the gas-phase reaction SiF4(OH2) → SiF4 + H2O | PBE0-D3(BJ) (remark: not checked against measurements; a ligand is only loosely held) | ΔH_diss(298 K) of the bond: 10.8 kJ/mol | ΔrS(298 K, 1 bar): 92 J/(mol K)
aqueous conversion of [WO2(C2H4NO2)(OH)(H2O)] (distorted octahedral, singlet, ligand bound by 1 O on N and 1 carbonyl O, protonated at amide N) to [WO2(C2H4NO2)(OH)] (trigonal bipyramidal, singlet, ligand bound by 1 O on N and 1 carbonyl O, protonated at amide N), balanced by liquid water; ligand, in any protonation state: acetohydroxamate | ωB97M-V/SMD//B3LYP-D4 with no outer waters (remark: not checked against measurements) | standard Gibbs free energy change at 25 °C: 8.4 kJ/mol
low quartz (silica), vanadium substituting for Si, charge 0, spin 1/2, about C2 symmetry, nucleus: O with 2 Si at 1.61 to 1.62 Å, 3.55 Å from the atom with the most spin, mean of 2 alike | r²SCAN on HSE06 geometries | ¹⁷O CQ: -5.22 MHz | net spin within the atom's Voronoi cell: 0.000 electrons
Cl at the Σ7 (321) symmetric tilt boundary with a [-111] tilt axis in fcc rhodium, 1.23 solute atoms/nm² | r²SCAN (remark: this method missed its lab check) | most negative segregation energy among the sites, from the most stable site in bulk Rh (negative = attractive): -1.62 eV